DFT results

When one CH4 molecule in vitreous GeSe2 (at one cell's bottleneck, centred 2.25 Å from the nearest atom of the undisturbed glass, closest contact H to Se 2.77 Å) is calculated with r²SCAN+rVV10 (remark: a learned potential made the glass), the length of the jump through the saddle point is 7.2 angstrom, the maximum displacement of any glass atom between the initial and final states of the hop is 0.5 angstrom, the energy barrier for that single jump from its higher-energy side at coarser settings is 0.84 eV and the barrier height of that single hop above the lower of its two minima, at coarser numerical settings is 1.01 eV.
When one NO molecule in Si36O75H6 model of amorphous SiO2 with a 1:6 OH-to-Si ratio (at one cell's bottleneck, centred 2.35 Å from the nearest atom of the undisturbed glass, closest contact N to O 2.58 Å) is calculated with r²SCAN+rVV10 (remark: the glass is a bond-switching model; the search can miss sites where the gas takes an electron or reacts), the length of the jump through the saddle point is 2.5 angstrom, the maximum displacement of any glass atom between the initial and final states of the hop is 0.9 angstrom, the energy barrier for that single jump from its higher-energy side at coarser settings is 0.07 eV and the barrier height of that single hop above the lower of its two minima, at coarser numerical settings is 0.24 eV.
We ran r²SCAN+rVV10 on one He atom in vitreous Hf2Si2O5N2 (at one cell's bottleneck, in a ring of 2 Hf, 2 Si, 1 N and 3 O atoms, centred 1.87 Å from the nearest atom of the undisturbed glass, closest contact He to O 2.06 Å) (remark: a learned potential made the glass) and found that its length of the jump through the saddle point is 5.9 angstrom, its maximum displacement of any glass atom between the initial and final states of the hop is 0.1 angstrom, its energy barrier for that single jump from its higher-energy side at coarser settings is 1.10 eV and its barrier height of that single hop above the lower of its two minima, at coarser numerical settings is 1.42 eV.
When one He atom in borosilicate glass (Si30B8O72 model, Si:B = 15:4) (at one cell's bottleneck, in a ring of 8 Si, 3 B and 11 O atoms, centred 1.99 Å from the nearest atom of the undisturbed glass, closest contact He to O 2.34 Å) is calculated with r²SCAN+rVV10 (remark: the glass is a bond-switching model), the length of the jump through the saddle point is 4.1 angstrom, the maximum displacement of any glass atom between the initial and final states of the hop is 0.1 angstrom, the energy barrier for that single jump from its higher-energy side at coarser settings is 0.17 eV and the barrier height of that single hop above the lower of its two minima, at coarser numerical settings is 0.26 eV.
We ran r²SCAN+rVV10 on one H2O molecule in vitreous Na2Si2O5 (at one cell's bottleneck, in a ring of 1 Na, 5 Si and 6 O atoms, centred 2.21 Å from the nearest atom of the undisturbed glass, closest contact H to O 1.58 Å) (remark: a learned potential made the glass; for the intact gas, which may also react with the glass; a lower path may be missing) and found that its length of the jump through the saddle point is 3.2 angstrom, its maximum displacement of any glass atom between the initial and final states of the hop is 1.4 angstrom, its energy barrier for that single jump from its higher-energy side at coarser settings is 0.62 eV and its barrier height of that single hop above the lower of its two minima, at coarser numerical settings is 0.82 eV.
We ran r²SCAN+rVV10 on one Ar atom in vitreous TiSi2O6 (at one cell's bottleneck, in a ring of 1 Ti, 7 Si and 8 O atoms, centred 1.75 Å from the nearest atom of the undisturbed glass, closest contact Ar to O 2.66 Å) (remark: a learned potential made the glass) and found that its length of the jump through the saddle point is 6.1 angstrom, its maximum displacement of any glass atom between the initial and final states of the hop is 0.7 angstrom, its energy barrier for that single jump from its higher-energy side at coarser settings is 1.26 eV and its barrier height of that single hop above the lower of its two minima, at coarser numerical settings is 1.43 eV.